Calculated properties

Li2URh2 (space group No. 139) | DFT-r2SCAN | ρ 9.19 g/cm^3 | signed distance to the hull of all other phases (positive above) 73 meV atom⁻¹ | cohesion energy 4.27 eV/atom | DOS at the Fermi level 0.65 per eV per atom
SrSi4O9 (space group No. 188) | DFT-r2SCAN | atomic volume 11.9 Å^3/atom
SiGe alloy (Ge content: 5%, B concentration: 10^20.35/cm³, growth: 900 °C in 10^−1 bar hydrogen, post-growth anneal: 300 °C) | VASP (PBEsol) | log10 of the hole concentration in cm⁻³ 20.35 | μ − μ_sat 0.237 eV
RhSbF8 (space group C2/m), (001) surface | r2SCAN+rVV10 | ionization energy 8.91 eV
Li2PdCl6(0001) surface (space group No. 162) | HSE06, with the vacuum from r2SCAN+rVV10 | HSE06 ionization potential 8.78 eV | hybrid-functional (HSE06) electron affinity at the most stable facet 5.97 eV
Br/Ge1Si1/H slab under 1% compressive strain at an electron density of 1.5×10¹³ cm⁻² | Our DFT code (LDA, rigid bands) | Stark-induced change in the band gap 70 meV
Si: silicon with 1 F, 3 Si and 1 H added, in charge state +2, structure 7d4bfc | Our DFT code (PBEsol) | energy difference ΔE with respect to the starting configuration 0.06 eV
BaAuSi (space group Immm) | DFT-r2SCAN | ρ 7.27 g/cm^3 | cohesion energy 4.05 eV/atom | DOS at the Fermi level 0.508 per eV per atom
YCu3P2 (space group P-3m1) | DFT-r2SCAN | E_form -0.65 eV/atom
Sm3Cu4Si4 (space group No. 71) | DFT-r2SCAN | ρ 7.05 g/cm^3 | signed distance to the hull of all other phases (positive above) 43 meV atom⁻¹ | DOS at the Fermi level 0.22 per eV per atom
CuPd (B2) evaluated at 1 on the Pd-richness scale | DFT-PBE | work-function spread across facets 129 meV | avg. surface stress 1.56 N/m
LiAlTiO4 (space group No. 91) | DFT-HSE06 | calculated bandgap energy 4.73 eV